Calculated properties

Crystal; Space group; System; Theory; E_form of a 5 nm particle from MLFF-relaxed slabs not re-relaxed in DFT [eV/atom]
PbFCl-type yttrium sulfofluoride; -; -; r²SCAN, with faces that a learned potential relaxed and DFT didn't; -3.231
monoclinic neodymium borate; #11; -; r²SCAN, with faces that a learned potential relaxed and DFT didn't; -3.189
BaEuO2; R-3m; -; r²SCAN, with faces that a learned potential relaxed and DFT didn't; -2.780
hexagonal ZrHf₂TlS₆; #189; -; r²SCAN, with faces that a learned potential relaxed and DFT didn't; -1.535
tetragonal La₂O₂BrCl; #99; -; r²SCAN, with faces that a learned potential relaxed and DFT didn't; -3.282
tetragonal ZnSrF₄; #141; -; r²SCAN, with faces that a learned potential relaxed and DFT didn't; -3.281
ErAuH; R-3m; face: (0 0 1); r²SCAN, with faces that a learned potential relaxed and DFT didn't; -0.556
rhombohedral Gd₃O₄Br; #166; -; BEEF-vdW, with faces that a learned potential relaxed and DFT didn't; -3.127
monoclinic copper difluoride; #14; -; r²SCAN, with faces that a learned potential relaxed and DFT didn't; -1.780
hexagonal HfMg₃B₄; #187; -; PBEsol, with faces that a learned potential relaxed and DFT didn't; -0.263
orthorhombic Al₂Ga₄La₃Sr; #59; -; r²SCAN, with faces that a learned potential relaxed and DFT didn't; -0.455
orthorhombic KSiCN₃; #29; -; r²SCAN, with faces that a learned potential relaxed and DFT didn't; -0.640
orthorhombic lanthanum dititanate; #36; -; r²SCAN, with faces that a learned potential relaxed and DFT didn't; -3.503
trigonal Zr₃Mg₂; #164; face: (0 0 1); BEEF-vdW, with faces that a learned potential relaxed and DFT didn't; 0.277